1. single Sb adatom on monolayer h-BN, unreacted with the surface: rev-vdW-DF2 (remark: the same calculation in r2SCAN+rVV10 missed its lab check) energy required to remove the adatom from the surface to vacuum as a free atom 0.18 eV